{"compound": "K2Mg2Si2O7", "space_group": "P-31m", "method": "PBEsol", "average volume per atom [Å3/atom]": 11.4}
{"compound": "HfWSe2Te2", "space_group": "P3m1", "system": "on the lattice of VWSe2Te2", "method": "HSE06", "mean density of states in a window of roughly ±0.2 eV centred on E_F [states/eV per atom]": 0.265}
{"compound": "RbMg4Bi3", "space_group": "P4/mmm", "method": "PET-OMat-S (machine-learned potential)", "bulk modulus K [GPa]": 19}
{"compound": "Pb2ZrTiO6", "space_group": "Cm", "system": "-3% biaxial strain in the (010) plane", "method": "MACE-MPA-0 (machine-learned potential)", "remark": "doubtful", "average volume per atom [Å3/atom]": 13.8}
{"compound": "BeAg2SiS4", "space_group": "I-42m", "method": "LDA", "remark": "doubtful", "hole effective mass (harmonic mean over directions) [mₑ]": 0.453}
{"compound": "In3GaSe3S", "space_group": "Cm", "system": "+1.5% uniaxial strain along [001]", "method": "r2SCAN+D3(BJ)", "remark": "without LO-TO splitting", "highest phonon wavenumber at q = 0 (without LO–TO splitting) [cm-1]": 286}
{"compound": "Cd6ZnS7", "space_group": "R3m", "method": "r2SCAN", "calculated band gap E_g [eV]": 1.59}
{"compound": "Li2SrTe2", "space_group": "P-3m1", "method": "r2SCAN", "density [g/cm³]": 4.099, "nearest-neighbor distance averaged over all atoms [Å]": 2.909, "unit cell dimension a [Å]": 4.658, "cell parameter along the c axis [Å]": 7.690, "mean bond length between the Te site and its 4 nearest neighbours [Å]": 2.835}
{"compound": "Al4TiO8", "space_group": "C2/m", "method": "rigid-ion Morse (force field)", "remark": "without LO-TO splitting", "highest phonon wavenumber at q = 0 (without LO–TO splitting) [cm-1]": 920}
{"compound": "LiSb3O4Br2", "space_group": "Amm2", "method": "LDA", "calculated band gap E_g [eV]": 1.50}
{"compound": "Ta2CrMn2Re", "space_group": "C2/m", "method": "PET-OMat-S (machine-learned potential)", "lowest Γ-point phonon frequency excluding acoustic modes (imaginary reported as negative) [cm-1]": 94.33}
{"compound": "Sc4BiSb3", "space_group": "Cmmm", "method": "r2SCAN+SOC", "formation enthalpy [eV per atom]": -1.06}
{"compound": "MgZn2WN4", "space_group": "I-42m", "method": "evGW@r2SCAN", "calculated band gap E_g [eV]": 4.16}
{"compound": "CrRu2Si", "space_group": "R-3m", "method": "PBEsol+SOC", "largest local spin magnetic moment μ_spin [μ_B]": 2.085, "largest orbital moment magnitude on any atom [μ_B]": 0.010}
{"compound": "W3NbSi2C6", "space_group": "P3m1", "method": "r2SCAN", "remark": "without LO-TO splitting", "highest phonon wavenumber at q = 0 (without LO–TO splitting) [cm-1]": 763}
{"compound": "CaNiBN", "space_group": "P4/nmm", "measured": "a = 3.532 Å (tetragonal), density = 4.309 g/cm³ (tetragonal, from X-ray cell)", "method": "PBEsol", "unit cell dimension a [Å]": 3.487, "cell parameter along the c axis [Å]": 7.557, "density [g/cm³]": 4.466, "nearest-neighbor distance averaged over all atoms [Å]": 1.826}
{"compound": "RuIr3", "space_group": "I4/mmm", "method": "optPBE-vdW", "average volume per atom [Å3/atom]": 14.5}
{"compound": "SrCaPt2Ga", "space_group": "C2", "method": "PBEsol", "average volume per atom [Å3/atom]": 21.9}
{"compound": "BaPtAuIn", "space_group": "R3m", "method": "PBEsol", "electron-phonon resistivity at 300 K [μΩ-cm]": 22.3}
{"compound": "Rb2NaLi3H6", "space_group": "C2", "method": "r2SCAN", "hole effective mass (harmonic mean over directions) [mₑ]": 0.658, "ω_max(Γ) of the simulation cell [cm-1]": 1103}
{"compound": "Co2NbSi2", "space_group": "I4/mmm", "method": "AM05", "remark": "without LO-TO splitting", "highest phonon wavenumber at q = 0 (without LO–TO splitting) [cm-1]": 567}
{"compound": "Cs2CdGeS4", "space_group": "I-4", "method": "HSE06", "conduction-band effective mass [mₑ]": 0.43}
{"compound": "Cr2PtAu5", "space_group": "I4/mmm", "method": "r2SCAN", "formation enthalpy [eV per atom]": -0.10}
{"compound": "NiAs-type IrSn", "space_group": "P63/mmc", "system": "at 6 GPa", "method": "HSE06", "lowest Γ-point phonon frequency excluding acoustic modes (imaginary reported as negative) [cm-1]": 116.6}